Calculated properties

[DD-PBE0 on HSE06 geometries] α-Al2O3 (space group R-3c), Ni on Al's site, charge -2, spin 1/2, about C1 symmetry, nucleus: O with 3 Al at 1.77 to 1.87 Å, 2.37 Å from the atom with the most spin: isotropic part of the ¹⁷O hyperfine tensor = -0.28 MHz, ¹⁷O dipolar hyperfine coupling T (A∥ = a_iso + 2T) = -1.25 MHz, ¹⁷O quadrupole coupling constant = 3.14 MHz, spin-up minus spin-down electron count in the atom's Voronoi cell = 0.001 electrons
[ωB97M-V/SMD//B3LYP-D4 with no outer waters] [Cd(SO4)(OH)(H2O)3]- (solvent: water), distorted trigonal bipyramidal, singlet, ligand bound by 1 sulfuryl O; ligand, in any protonation state: sulfate: IAO partial charge of Cd = 1.56 e, intrinsic atomic orbital (IAO) charge of the SO4 ligand = -1.73 e, average intrinsic atomic orbital (IAO) charge per coordinated water molecule = 0.00 e, hydroxide ligand IAO charge = -0.82 e, IAO charge on the most positive H = 0.428 e
[LDA on r2SCAN+rVV10 geometries] a shorted capacitor of tetragonal (P4mm) PbTiO3 (001) between Ni-ended NiAl(001) electrodes, 16 cation planes thick, ending in TiO2 below and PbO above, CsCl-type NiAl strained to fit the film, abrupt single-domain model, at the top electrode (remark: the same calculation in r2SCAN+rVV10 missed its lab check; a band edge may be pinned at the Fermi level; carriers spilled into the film in r2SCAN+rVV10, so barriers and fields reflect a pinned band edge, not the interface; includes any change in the interface's bonding): Φ_n(P away from electrode) − Φ_n(P toward electrode) = 0.48 eV
[HSE06 on r2SCAN geometries] amorphous InGaZnO_x (In/Ga/Zn molar ratio 5/1/3), Zn atom (bonded to 4 O; 3.48 Å from the defect) at interstitial H (charge -1; as a hydroxyl; nearest metals In at 2.5 Å, In at 2.5 Å, Zn at 2.5 Å, In at 2.6 Å and In at 2.7 Å) (remark: such values missed their lab check; a learned potential made the glass; it may ionize in a larger cell; metals trap two of the electrons, and in HSE06 such forms are almost never as stable as charge +1; includes a lasting rearrangement of the glass; the sign means little, as η is near 1): ⁶⁷Zn C_Q = -21.2 MHz
[PBEsol with a finer k-mesh on r2SCAN+rVV10 geometries] shorted capacitor of wurtzite Al0.67Sc0.33N (0001) on Pt(111) and under Pd(111), 8 cation planes thick, ordered alloy with zigzag chains of the rarer cation, fcc Pt and fcc Pd strained to fit the film, abrupt single-domain model, at the bottom electrode (remark: the same calculation in r2SCAN+rVV10 missed its lab check; includes any change in the interface's bonding): Φ_n(P away from electrode) − Φ_n(P toward electrode) = -0.31 eV
[r2SCAN with semicore states] amorphous In-Ga oxide (In:Ga = 2:1), O atom (bonded to 2 In and 1 Ga at 1.93 to 2.15 Å), defect-free, quenched sample 8 (remark: such values missed their lab check; a learned potential made the glass): ¹⁷O QCC (C_Q) = 3.78 MHz
[PBEsol ΔSCF on r2SCAN geometries] diamond-cubic germanium, Sb–Sn complex (Sb_Ge–Sn_Ge), at the measured lattice, charge +1, atom: Sn with 3 Ge at 2.58 Å and 1 Sb at 2.76 Å, part of the defect (remark: such values missed their lab check, which had only other elements; one k-point can split like atoms by about 0.3 eV): Sn 3d core-level binding energy shift relative to substitutional Sn on the Ge site in charge state 0 = 0.39 eV
[LAK on r2SCAN geometries] a-InGaZnO4 (cooling rate 3 K/ps), Zn atom (bonded to 5 O; 3.79 Å from the defect) at an O vacancy (charge +2; the missing O was bonded to 2 In, 1 Ga and 1 Zn; nearest metals Zn at 2.3 Å, Ga at 2.3 Å, In at 2.4 Å, In at 2.4 Å and Zn at 3.7 Å) (remark: such values missed their lab check; a learned potential made the glass): ⁶⁷Zn C_Q = -34.8 MHz
[transition-state theory with Eckart tunneling on ωB97M-V//ωB97X-D3(BJ)] gas-phase abstraction Cu(Me-amd) + CH3 → Cu(CH3NC(CH3)NCH2) + CH4, Me-amd: N,N'-dimethylacetamidinate (remark: not checked against measurements; overstated, as the saddle lies below the reactants): log10 k at 100 °C (high-pressure limit, k in cm³ molecule⁻¹ s⁻¹) = -11.2, log10 k at 200 °C (high-pressure limit, k in cm³ molecule⁻¹ s⁻¹) = -11.7, log10 k at 300 °C (high-pressure limit, k in cm³ molecule⁻¹ s⁻¹) = -12.0, log10 k at 400 °C (high-pressure limit, k in cm³ molecule⁻¹ s⁻¹) = -12.2
[binary-encounter-Bethe (BEB) theory on Hartree-Fock orbitals with an ωB97M-V threshold] gaseous PH, name: phosphorus monohydride (remark: this method missed its lab check): total electron ionization (EI) cross-section maximum = 4.38 Å²
[DFT (r2SCAN)] θ-CuAl2 symmetric tilt grain boundary (112)[1-10] with substitutional Ru on Cu sites, 1.21 solute atoms per nm² (remark: not checked against measurements; may include another fault beside the boundary; a lower structure may exist): segregation energy at the most favourable site relative to the corresponding bulk CuAl2 site, negative if bound = -0.90 eV
[r2SCAN with a full core hole] amorphous InGaZnO_x (In/Ga/Zn molar ratio 3/2/1), O atom (neighbours Ga at 1.82 Å (which has 4 O), In at 2.11 Å (5 O), In at 2.12 Å (6 O); 2.75 Å from the defect) at an O vacancy (charge +2; the missing O was bonded to 1 In and 2 Ga; nearest metals In at 2.2 Å, Ga at 2.4 Å, Ga at 3.2 Å, In at 3.7 Å and Ga at 3.8 Å), 1 eV broadening, energy scale calibrated to ZnO's measured peak (remark: not checked against measurements; a learned potential made the glass): O K-edge σ_abs at peak 1 of 4 = 1.25 Mb, σ_peak (O K-edge, 2nd of 4 peaks) = 0.87 Mb, absolute height of the 3rd of 4 oxygen K-edge absorption peaks = 0.61 Mb, oxygen K-edge X-ray absorption cross section at peak 4 of 4 = 0.40 Mb
[r2SCAN+rVV10] 5-layer stack of H-MoTe2 in AbA CaC BcB CaC AbA stacking, sites lettered from the bottom, anions in capitals: distance between neighboring atomic planes at the interface of layers 1 and 2 from the bottom = 3.567 Å, distance between neighboring atomic planes at the interface of layers 2 and 3 from the bottom = 3.560 Å, distance between neighboring atomic planes at the interface of layers 3 and 4 from the bottom = 3.560 Å, distance between neighboring atomic planes at the interface of layers 4 and 5 from the bottom = 3.567 Å
[r2SCAN+rVV10] W3 cluster adsorbed on clean GaAs(110), lowest form found, including any reaction with the surface (remark: this method missed its lab check; may include a change of the surface itself; an atom lies within the surface; it reacts with the surface, and a lower structure may well be missing): average adatom–adatom binding energy per atom of the cluster, isolated-adatom reference (positive = attractive) = 0.90 eV
[HSE06 on r2SCAN geometries] AlAs (space group F-43m), Mn on Al's site at the Al core of the 30° Shockley partial, Burgers vector 1/6⟨112⟩, line along ⟨110⟩, glide plane (111), core structure: glide set, with its core atoms paired along the line, one defect per 16.1 Å of line (remark: not checked against measurements): most stable charge state at the dislocation core with the Fermi level at mid-gap = 1 e, ground-state charge of the defect in bulk material away from the dislocation, E_F at the middle of the band gap = -1 e, bulk defect level (+1/0) above E_v = 0.03 eV, bulk defect level (0/-1) above E_v = 0.34 eV
[harmonic transition-state theory on rev-vdW-DF2] reaction Pt(CH3)2(CO)2* → Pt(CH3)2(CO)* + CO* on Si-terminated PtSi(011) (axes b < a < c) precovered with 2.5 H per nm², 1.58 nm² cell (remark: this method missed its lab check on clean surfaces' barriers; it may split as it lands; only an estimate, as no saddle converged; may be too fast, as any rise to the separated fragments isn't counted): log10 of the forward rate constant in s⁻¹ at 200 °C = 8.6, log10 of the forward rate constant in s⁻¹ at 300 °C = 9.3, log10 of the forward rate constant in s⁻¹ at 400 °C = 9.8